Calculated properties

We ran PBEsol on HSE06 geometries on interstitial W in monoclinic HfO2 in P21/c (charge +1, spin 1/2, about C1 symmetry, nucleus: O with 3 Hf at 2.03 to 2.12 Å, 2.93 Å from the atom with the most spin) and found that its ¹⁷O Fermi contact term is -20.0 MHz, its ¹⁷O axial hyperfine parameter b with A∥ = a + 2b is -4.36 MHz, its nuclear quadrupole coupling constant of ¹⁷O is 0.77 MHz and its Voronoi atomic spin population ρ is 0.041 electrons.
When the Ga–H complex (Ga_Si–Hᵢ) in α-quartz SiO₂ in P3₂21 (charge -1, spin 1/2, about C1 symmetry, nucleus: O with 1 Si at 1.59 Å, 1 H at 1.66 Å and 1 Ga at 1.93 Å, 1.93 Å from the atom with the most spin) is calculated with DD-PBE0 on HSE06 geometries (remark: this charge is never the stable one), the ¹⁷O Fermi contact term is -75.5 MHz, the ¹⁷O axial hyperfine parameter b with A∥ = a + 2b is -12.6 MHz and the Voronoi atomic spin population ρ is 0.080 electrons.